{"compound": "Fe₃Mn₂O₂₄P₆V", "space_group": "R3, #146", "method": "r2SCAN+U", "elastic constant C15 [GPa]": -0.4}
{"compound": "As₂C₂HfTi₃", "space_group": "P3m1, #156", "method": "r2SCAN meta-GGA", "elastic constant C11 [GPa]": 240, "elastic constant C12 [GPa]": 129, "elastic constant C13 [GPa]": 141, "elastic constant C33 [GPa]": 308, "elastic constant C44 [GPa]": 154, "elastic constant C14 [GPa]": -6.4}
{"compound": "CuC₁₀N₂H₈Cl₄", "space_group": "P-1, #2", "method": "r2SCAN+rVV10", "elastic constant C24 [GPa]": 1.4, "elastic constant C25 [GPa]": -3.3, "elastic constant C26 [GPa]": -0.6, "elastic constant C34 [GPa]": 6.2, "elastic constant C35 [GPa]": -3.1, "elastic constant C36 [GPa]": -1.5}
{"compound": "Sr₄Zn", "space_group": "I4/m, #87", "method": "r2SCAN meta-GGA", "elastic constant C16 [GPa]": 5.0}